In8Te3Se3S2 (Pm), substitutional gallium impurity at the indium site (site 7 of 8), 1 out of 16
functional: rVV10
substitutional energy: 0.0 eV

AsSeCl (C2/m), free-standing 2D crystal, 2 layers thick
functional: HSE12
ionisation energy: 6.6 eV

LaPt4Ga6 (P-6m2), Pd substituting for Pt (8-fold site), 1 in 12
functional: PBEsol
density of states within about 0.4 eV of the Fermi energy: 0.367 states/eV per atom

tungsten molybdenum nitride (W2MoN3) (C2), neutral vacant nitrogen site, 36-atom simulation cell, with respect to the elemental phases
functional: r²SCAN
formation energy: 0.1 eV

Ni2Nb4S8TeSe3 (P1)
functional: rVV10
E_form: -0.8 eV/atom

Ni-Au-Sn compound Ni4Au2Sn7 (C2/m)
functional: WC
remark: doubtful: it includes the strain energy of another functional's geometry
E_form: -0.2 eV/atom

niobium titanium carbide (Nb2Ti3C5) (C2/m)
functional: r²SCAN
E_form: -0.9 eV/atom

Mg-Pd compound Mg2Pd (I4/mcm), (100) facet, slab thickness = 6.3 Å
functional: HSE06
remark: doubtful: it includes the strain energy of another functional's geometry
E_surf: 1.2 J/m^2